* Zr2Zn3Ga (Pmm2): SevenNet-0 (machine-learned potential) volume 17.5 Å³/atom
* Cd2HgBe2S5 (R3m): MACE-MPA-0 (machine-learned potential) K0 59 GPa
* Cs3RbTe2 (cesium rubidium telluride) (P-4m2, no. 115), (001) in-plane biaxial strain of -0.75%: vdW-DF3-opt1 lowest ω_opt(Γ) (< 0 if imaginary) 36.21 cm-1
* BeCdSeTe (I212121, no. 24): DFT (r2SCAN) formation enthalpy -0.63 eV/atom
* Mg2Zn2S3Te (P3m1), at 6 GPa: hybrid DFT (HSE06) lowest ω_opt(Γ) (< 0 if imaginary) 30.07 cm-1
* Sr2NbO4 (strontium niobium oxide) (I4/mmm, no. 139), +2% uniaxial deformation along [110], cell otherwise fixed: hybrid DFT (HSE06) (remark: without LO-TO splitting) top zone-centre optical mode 579 cm-1
* CrMoRu (Imma): DFT (PBEsol) K0 274 GPa
* Mg2Sn2Se3Te (Cm, no. 8): DFT (r2SCAN) (remark: doubtful) one-third of the trace of the high-frequency dielectric tensor 14.19, n_avg (long-wavelength limit, mean over directions) 3.766
* ZrCo2Ge (zirconium cobalt germanide) (Immm, no. 71): PBEsol+DMFT maximum long-time d-shell magnetic moment in the paramagnetic phase 0.561 μB, largest instantaneous d-shell moment m_inst 1.456 μB, quasiparticle mass renormalisation 2.071
* CaAl2C2 (calcium aluminum carbide) (P-3m1, no. 164): DFT-LDA formation enthalpy -0.29 eV/atom
* intermetallic TiMo5Pt2 (P-4m2, no. 115): DFT (PBEsol) K0 267 GPa
* Nb4N4SO3 (P1, no. 1): DFT (r2SCAN) density ρ 5.994 g/cm³, mean nearest-neighbour distance 2.020 Å, unit-cell edge length a 5.170 Å, b 5.203 Å, lattice constant c 5.325 Å, average nearest-neighbor distance around O (CN = 3) 2.140 Å
* ZrPt2SSe5 (P3m1, no. 156): optB88-vdW formation enthalpy -0.74 eV/atom
* InGa5As3Sb3 (P3m1, no. 156): N12 formation enthalpy -0.18 eV/atom
* MgCdZn2TeSe3 (Cm, no. 8): DFT-LDA volume 25.6 Å³/atom
* K2CrH5 (potassium chromium hydride) (P4/mmm, no. 123): HISS (remark: not the ground state; doubtful) electron effective mass m* 0.81 m_e
* Sr4Au6GaSi (strontium gold gallium silicide) (Fmm2, no. 42): hybrid DFT (HSE06) (remark: doubtful: the cell and its end members may not have kept one structure) mixing energy relative to Sr2Au3Ga and Sr2Au3Si in the Pmm2 structure -6.312 meV/atom
* Ba2MgAl2As4 (barium magnesium aluminum arsenide) (C2/m, no. 12): DFT (r2SCAN) avg. NN distance at the Mg site (10 neighbors) 3.118 Å
* MgZnGa4O8 (magnesium zinc gallium oxide) (F-43m, no. 216): hybrid DFT (HSE06) (remark: doubtful: it includes the strain energy of another functional's geometry) mixing energy relative to ZnGa2O4 and MgGa2O4 in the Fd-3m structure -1.153 meV/atom
* SnGe6S3Te4 (Cm, no. 8): PET-MAD-S 1.6 (machine-learned potential) (remark: doubtful: it relaxed to a cell whose proportions differ from the given one's by over 8%) volume 27.3 Å³/atom
* ZnCd3Al4As4O4 (P1): DFT (PBEsol) formation enthalpy -0.94 eV/atom
* LuNbO4 (lutetium niobium oxide) (Pban, no. 50): hybrid DFT (HSE06) computed bandgap energy 5.26 eV
* AlGaPSb (Pmc21, no. 26): DFT (PBEsol) (remark: doubtful: the gap is so narrow that the bands may be inverted) hole eff. mass (directional harmonic avg.) 0.187 m_e
* Hg4AsP7 (P1, no. 1): hybrid DFT (HSE06) volume 23.5 Å³/atom